Calculated properties

As_Si defect at film site 5 of Si/a-Ti₀.₅₀Si₀.₅₀ interface sample 4 (coordination environment: 7 Ti, 1 Si) / HSE06 with spin–orbit coupling / segregation energy relative to the bulk: -1.05 eV / electron barrier height shift: -0.0765 eV
I diffusion along the Si³⁺-Si³⁺-O path in amorphous SiO₂ containing an oxygen vacancy (entry 3, Si-Si distance 2.32 Å, Si-O-Si angle 119°) / PET-MAD (a learned potential) / formation energy E_f relative to the atom in bulk crystalline Si: -2.93 eV / migration barrier: 3.48 eV
(112̄3) GB in Ru (configuration 2) with interstitial O at site 1 / PET-MAD (a learned potential) / E_seg per defect: -1.42 eV / grain boundary energy (GBE): 0.982 J m⁻² / excess volume ΔV/A: 0.482 Å
second configuration of the Σ3(111) grain boundary in copper / PET-MAD (a learned potential) / grain boundary energy (GBE): 0.0978 J m⁻² / excess volume ΔV/A: 0.0115 Å